Calculated properties

Compound, System, Theory, Remark, Result
bare (111) face of copper, "reaction HfCp2Me2 → Hf(C5H5)2Me* + Me* (HfCp2Me2 = bis(cyclopentadienyl)dimethylhafnium) at a full inhibitor layer of butanethiol (bound by BuSH → C4H9S* + ½ H2; 6.1 per nm²), 1.48 nm² cell, gas at 10 Pa", transition-state theory on r2SCAN+rVV10, "not checked against measurements; a surface atom is drawn up, over an unknown barrier; from a constrained structure, not a true saddle; the top is only an upper limit; the top may be a constrained point on the way into the layer; with estimated vibrations", log10 of the first-order pre-exponential factor for reaction of the adsorbed species in s⁻¹ at 250 °C 12.0
amorphous HfO2 with 6.7 OH/nm², "tetrakis(dimethylamido)hafnium adsorbed on a full inhibitor layer of pinacolborane (bound by HBpin + H* → BC6H12O2* + H2; 3.3 per nm²), 1.19 nm² cell, gas at 10 Pa", transition-state theory on optB88-vdW//r2SCAN+rVV10, not checked against measurements; one patch of a glass that a learned potential made; with estimated vibrations, "log10 θ_mol,eq (fractional, non-reactive) at 250 °C -7.1"
bare Ru(0001), "reaction HfCl4 → HfCl3* + Cl* at a full inhibitor layer of acetone (bound by acetone → C3H5O* + ½ H2; 4.4 per nm²), 1.57 nm² cell, gas at 10 Pa", transition-state theory on r2SCAN+rVV10, "not checked against measurements; from a constrained structure, not a true saddle; the inhibitors move aside, over an unknown barrier; the product can fall back, so it assumes a further step that takes 1 s; the top may be a constrained point on the way into the layer; with estimated vibrations", "log10 of the net rate per site in s⁻¹ at 150 °C, ignoring competing reactions 3.2; log10 of the net rate per site in s⁻¹ at 250 °C, ignoring competing reactions 0.1; log10 of the net rate per site in s⁻¹ at 350 °C, ignoring competing reactions -2.0"
bare (110) face of tungsten, "reaction HfCp(NMe2)3 → C11H22HfN3* + H* (by C-H scission; HfCp(NMe2)3 = (cyclopentadienyl)tris(dimethylamido)hafnium) at a full inhibitor layer of aniline (bound by aniline → C6H6N* + ½ H2; 2.7 per nm²), less one molecule per cell,, 1.48 nm² cell", optB88-vdW//r2SCAN+rVV10, not checked against measurements, adsorbed-product state energy with respect to the isolated reactants -1.71 eV
clean TiN (100) facet, "tricarbonyl(cycloheptatriene)molybdenum adsorbed on a full inhibitor layer of 3-hexyne (bound by hexyne → C6H9* + ½ H2; 2.8 per nm²), less one molecule per cell,, 1.78 nm² cell, gas at 10 Pa", transition-state theory on optB88-vdW//r2SCAN+rVV10, not checked against measurements; its electronic state is in doubt; with estimated vibrations, "log10 θ_mol,eq (fractional, non-reactive) at 250 °C -3.4"
"Co native oxide surface model: wurtzite CoO(0001), 5.7 OH/nm², all bridging", "reaction Ru(tmm)(CO)3 → C7H5O3Ru* + H* (by C-H scission, and then H2O leaves to the gas; Ru(tmm)(CO)3 = tricarbonyl(trimethylenemethane)ruthenium) at a full inhibitor layer of (dimethylamino)trimethylsilane (bound by SiMe3(NMe2) + H* → SiC3H9* + C2H7N; 2.8 per nm²), less one molecule per cell,, 1.40 nm² cell, gas at 10 Pa", transition-state theory on optB88-vdW//r2SCAN+rVV10, not checked against measurements; this method nearly closes the oxide's gap; with estimated vibrations, "log10 of the net rate per site in s⁻¹ at 150 °C, ignoring competing reactions -4.7; log10 of the net rate per site in s⁻¹ at 250 °C, ignoring competing reactions -4.1; log10 of the net rate per site in s⁻¹ at 350 °C, ignoring competing reactions -3.6"
α-cristobalite SiO2(101) with 4.9 Si-H per nm², "reaction Si-H* + Hf(NEtMe)4 → Si-NEtMe* + HfH(NEtMe)3 (Hf(NEtMe)4 = tetrakis(ethylmethylamido)hafnium), 1.63 nm² cell", r2SCAN+rVV10, not checked against measurements, adsorbed-product state energy with respect to the isolated reactants -0.21 eV; ΔE_r for non-interacting reactants going to non-interacting products 0.12 eV; desorption energy E_des of the gas-phase product 0.33 eV
bare amorphous Al2O3, "reaction [C6H5N]H* + Ru(EtCp)2 → [C6H5N]Ru(EtCp)* + EtCpH (Ru(EtCp)2 = bis(ethylcyclopentadienyl)ruthenium) at a full inhibitor layer of aniline (bound by aniline → C6H6N* + H*; 2.7 per nm²), less one molecule per cell,, 1.11 nm² cell, gas at 10 Pa", transition-state theory on ωB97M-V//r2SCAN+rVV10, not checked against measurements; crowded by its periodic images; one patch of a glass that a learned potential made; with estimated vibrations, "log10 of the net rate per site in s⁻¹ at 150 °C, ignoring competing reactions -36.3; log10 of the net rate per site in s⁻¹ at 250 °C, ignoring competing reactions -27.3; log10 of the net rate per site in s⁻¹ at 350 °C, ignoring competing reactions -22.9"
amorphous MoO3 with 4.1 OH per nm² (a model of molybdenum's native oxide), "reaction Ru(PhEt)(Et-chd) → C16H21Ru* + H* (by C-H scission; Ru(PhEt)(Et-chd) = (1-ethyl-1,4-cyclohexadiene)(ethylbenzene)ruthenium), 1.46 nm² cell", r2SCAN+rVV10, "this method missed its lab check on barriers; a lower path may exist; from a constrained structure, not a true saddle; its electronic state is in doubt; one patch of a glass that a learned potential made", activation energy from the adsorbed state 1.67 eV; transition-state energy relative to the separated reactants -0.66 eV
2×1 reconstruction of the Si0.5Ge0.5 (100) surface terminated with one hydrogen per dimerized atom, "reaction Ge-H* + Ru(EtCp)2 → Ge-Ru(EtCp)* + EtCpH (Ru(EtCp)2 = bis(ethylcyclopentadienyl)ruthenium), 1.22 nm² cell", r2SCAN+rVV10, this method missed its lab check on barriers; one random arrangement of the alloy, activation energy from the adsorbed state 1.83 eV; transition-state energy relative to the separated reactants 1.18 eV
"β-Si3N4(0001) with 6.0 OH and 6.0 NH per nm², carrying the product of O-H* + RuCp2 → O-Ru(C5H5)* + CpH", "reaction Ru(C5H5)* + H2 → RuH(C5H5)* + H* (with that H on an atom that held the fragment), 1.50 nm² cell", rev-vdW-DF2//r2SCAN+rVV10, not checked against measurements; the slab has a lower form, "reaction energy with the products still adsorbed and the surface annealed, referenced to the separated reactants -0.04 eV"
bare c-TaN(100) (distorted), "HfCl4 adsorbed on a full inhibitor layer of (dimethylamino)trimethylsilane (bound by SiMe3(NMe2) → SiC5H14N* + ½ H2; 1.9 per nm²), 1.54 nm² cell", transition-state theory on rev-vdW-DF2//r2SCAN+rVV10, not checked against measurements; its electronic state is in doubt; the ideal slab's distortion is peculiar to this cell; with estimated vibrations, Arrhenius activation energy of molecular desorption at 250 °C 2.09 eV; log10 of the rate coefficient for molecular desorption in s⁻¹ at 150 °C -6.9; log10 of the rate coefficient for molecular desorption in s⁻¹ at 250 °C -2.1; log10 of the rate coefficient for molecular desorption in s⁻¹ at 350 °C 1.1
amorphous InGaZnO4 with 6.9 OH per nm², "bis(cyclopentadienyl)ruthenium adsorbed, 1.16 nm² cell, gas at 10 Pa", transition-state theory on HSE06-D3(BJ)//r2SCAN+rVV10, not checked against measurements; one patch of a glass that a learned potential made; the slab has a lower form, "log10 θ_mol,eq (fractional, non-reactive) at 250 °C -3.0"
"hydroxylated monoclinic ZrO2(-111), with 4.5 bridging OH per nm², carrying the product of Ru(dmbd)(CO)3 → Ru(dmbd)(CO)2* + CO", "reaction Ru(dmbd)(CO)2* + H2 → Ru(dmbd)(CO)(H2)* + CO, 1.33 nm² cell, gas at 10 Pa", transition-state theory on rev-vdW-DF2//r2SCAN+rVV10, not checked against measurements, "log10 of the net rate per site in s⁻¹ at 150 °C, ignoring competing reactions -15.9; log10 of the net rate per site in s⁻¹ at 250 °C, ignoring competing reactions -12.2; log10 of the net rate per site in s⁻¹ at 350 °C, ignoring competing reactions -9.6; log10 of the net rate per site in s⁻¹ at 450 °C, ignoring competing reactions -7.7"
bare NiAl(110), "HfCl4 adsorbed on a full inhibitor layer of aniline (bound by aniline → C6H6N* + ½ H2; 4.3 per nm²), less one molecule per cell,, 0.92 nm² cell", transition-state theory on optB88-vdW//r2SCAN+rVV10, not checked against measurements; with estimated vibrations, log10 of the rate coefficient for molecular desorption in s⁻¹ at 350 °C 11.3
bare (0001) face of cobalt, "reaction CoCp2 → C10H9Co* + H* (by C-H scission; CoCp2 = bis(cyclopentadienyl)cobalt) at a full inhibitor layer of butanethiol (bound by BuSH → C4H9S* + ½ H2; 6.1 per nm²), less one molecule per cell,, 1.47 nm² cell, gas at 10 Pa", transition-state theory on optB88-vdW//r2SCAN+rVV10, not checked against measurements; a higher saddle may lie on the way; an unconfirmed saddle; with estimated vibrations, log10 of the rate constant of the reverse reaction in s⁻¹ at 250 °C 7.6; lg of the reactive collision probability at the surface at 250 °C -13.1